DFT results

Pb$_3$SeSI$_2$ (Cm) by PBEsol => mean atomic volume 34.5 Å³ per atom
ZnMo$_2$C (R$\bar{3}$m) by HSE06 => mean atomic volume 13.2 Å³ per atom
CdSnZn2Te4 (Ama2) by AM05 => hole effective mass (harmonic mean over directions) 0.425 mₑ
UO2H2 (R-3m) by rVV10 => mean atomic volume 14.9 Å³ per atom
CrMo$_2$W$_2$N$_5$ (P3m1), at 15 gigapascals by PBEsol+DMFT => maximum PM-phase persistent d-shell moment 1.310 Bohr magnetons, highest instantaneous on-site magnetic moment of the d electrons 2.321 Bohr magnetons, effective mass enhancement 1.505
Ta2MnPd9 (I4/mmm), +2.4% uniaxial strain along [100] by PBEsol (remark: not the ground state) => total magnetic moment per atom 0.41 Bohr magnetons per atom
NaNCO (R3m), at 4 GPa by PBEsol => static ε$_r$ 3.8
GaTlSTe (P3m1) by vdW-DF-C09 => mean atomic volume 28.8 Å³ per atom
BiFe$_5$Se$_4$ (Immm) by r2SCAN (remark: not the ground state) => mass density 7.041 g/cm³, mean nearest-neighbor separation 2.562 Å, unit-cell parameter a 3.707 Å, b 5.369 Å, lattice parameter c 19.06 Å, ⟨d⟩ from the Fe site to its 6 NNs 2.676 Å
Ga$_2$CuRh$_4$Fe (P4/mmm) by AM05 (remark: doubtful: it includes the strain energy of another functional's geometry) => formation energy from the elements -0.42 eV/atom
HfTa2Te6 (C2/m), at 2 GPa by r2SCAN+D3(BJ) => mean atomic volume 26.5 Å³ per atom
Al$_2$Cu$_3$Pt$_3$ (Pmmm) by r2SCAN => formation energy from the elements -0.62 eV/atom